Calculated properties

| crystal | symmetry | system | method | C_Q(⁷³Ge) [MHz] | Voronoi atomic spin population ρ [electrons] |
|---|---|---|---|---|---|
| rutile GeO2 | P42/mnm | vanadium (V, which isn't a vacancy) on Ge's site, charge -1, spin 1, about D2h symmetry, nucleus: Ge with 6 O at 1.85 to 1.93 Å, 3.42 Å from the atom with the most spin, mean of 4 alike | PBEsol on HSE06 geometries | 10.4 | 0.005 |